First-principles data

compound; system; functional; remark; harmonic vibrational wavenumber ν̃ [cm^-1]
(2×1)-reconstructed Si(100) surface with each dimer capped by one NH2 and one H and all NH2 on the same side of the row; "band of the symmetric N-H stretch of NH2 bonded to Si (the higher in wavenumber of 2 such; one mode per cell) at the reacting site after the step N-H* + MoO2Cl2 → N-MoO2Cl* + HCl, 1.2 nm² cell"; rev-vdW-DF2; the product may have lower forms; 3389
hydroxylated α-cristobalite SiO2(101) (single silanols, 4.9 OH/nm²); gain peak (mostly the symmetric C-H stretch of CH3 bonded to O) in the infrared difference spectrum (after less before, reacting groups only, field normal to the surface, 20 cm-1 line width) of the step O-H* + Hf(OMe)4 → O-Hf(OMe)3* + MeOH, 1.6 nm² cell; r²SCAN+rVV10; "such values missed their lab check in r2SCAN+rVV10; the product may have lower forms"; 2983